First-principles data

Compound, Case, Functional, Remark, "Change in adsorbate binding energy from the clean surface (positive = weakened, negative = strengthened) [eV]"
COOH adsorbate on Ru(10-15) precovered with ethylcyclopentadienyl at an areal density of 1.8 nm⁻², 1.69 nm² cell, optB88-vdW//rev-vdW-DF2, the same calculation in rev-vdW-DF2 missed its lab check on clean surfaces; the clean surface's cell may differ in width, -0.10